Computed values

PW91 predicts that the tantalum vanadium molybdenum carbide TaVMoC2 (R3m, #160) (remark: doubtful: it includes the strain energy of another functional's geometry) has a formation energy of -0.46 eV atom⁻¹. LAK predicts that ordered Ni2Ge0.75Si0.25 (P-6m2, #187) (remark: doubtful: it includes the strain energy of another functional's geometry) has a formation energy of -0.19 eV atom⁻¹.